DFT results

| compound | symmetry | functional | remark | formation energy from the elements [eV/atom] |
|---|---|---|---|---|
| TlIn7Te4 | Cm | r2SCAN | doubtful: it includes the strain energy of another functional's geometry | -0.27 |
| hexagonal MgV$_4$GaC$_2$ | P-6m2 | PBEsol | - | -0.45 |
| monoclinic MoReS$_4$ | C2/m | HSE06+D3(BJ) | doubtful: it includes the strain energy of another functional's geometry | -0.76 |
| rhombohedral Co$_8$ZnCdSi$_6$ | R3 | r2SCAN | doubtful: it includes the strain energy of another functional's geometry | -0.24 |